DFT-PBEsol gives VAu3 (space group R-3m, rhombohedral) an a of 5.731 angstrom, a c-axis length of 7.001 angstrom, a ρ of 16.05 g/cm3, an avg. NN distance rNN of 2.861 angstrom and a mean V–neighbor distance (12 nearest neighbors) of 2.863 angstrom. DFT-r2SCAN gives AuSb (space group Cmcm, orthorhombic) an a of 5.264 angstrom, a lattice parameter b of 7.918 angstrom, a c-axis length of 4.792 angstrom, a ρ of 10.60 g/cm3 and an avg. NN distance rNN of 2.774 angstrom. DFT-r2SCAN predicts that PdAuIn2 (space group P-3m1, trigonal) (-1.5% (0001) biaxial strain) has an a of 4.167 angstrom, a c-axis length of 5.561 angstrom, a ρ of 10.59 g/cm3, an avg. NN distance rNN of 2.748 angstrom, a shortest In–X distance (X in the first shell) of 2.738 angstrom and a distance from In to its farthest first-shell neighbor of 2.821 angstrom. DFT-PBEsol gives Ni6Ge2Si (space group P-62m) (-2% biaxial strain in the (0001) plane) an a of 6.242 angstrom, a c-axis length of 3.033 angstrom, a ρ of 8.525 g/cm3, an avg. NN distance rNN of 2.307 angstrom, a shortest Ni–X distance (X in the first shell) of 2.248 angstrom and a distance from Ni to its farthest first-shell neighbor of 3.033 angstrom. DFT-r2SCAN gives YZr3 (space group P-6m2, hexagonal) an a of 3.332 angstrom, a c-axis length of 10.56 angstrom, a ρ of 5.930 g/cm3 and an avg. NN distance rNN of 3.199 angstrom. DFT-r2SCAN gives half-Heusler HfIrBi (space group F-43m, cubic) an a of 6.418 angstrom, a ρ of 14.56 g/cm3, an avg. NN distance rNN of 2.779 angstrom and a mean Bi–neighbor distance (4 nearest neighbors) of 2.779 angstrom. DFT-PBEsol gives Y4Ga2N (space group I4/mmm, tetragonal) an a of 4.613 angstrom, a c-axis length of 14.84 angstrom, a ρ of 5.354 g/cm3 and an avg. NN distance rNN of 2.546 angstrom. DFT-r2SCAN gives Lu2ZnIn (space group P4/mmm, tetragonal) an a of 3.532 angstrom, a c-axis length of 7.239 angstrom, a ρ of 9.746 g/cm3, an avg. NN distance rNN of 3.045 angstrom and a mean Lu–neighbor distance (13 nearest neighbors) of 3.243 angstrom.